Simulation summary

TaH3Cp2 adsorbed on N-terminated ε-TaN(10-11) by rev-vdW-DF2 (remark: an adsorbate's ring lies on the surface, and has nearly left its metal) => shortest bond from adsorbate Ta to surface N 2.04 Å, shortest bond from adsorbate Ta to surface Ta 3.08 Å, shortest bond from adsorbate C to surface Ta 2.32 Å, shortest bond from adsorbate H to surface Ta 1.91 Å, longest C-C bond length within the adsorbate 1.55 Å, longest Ta-C bond length within the adsorbate 2.45 Å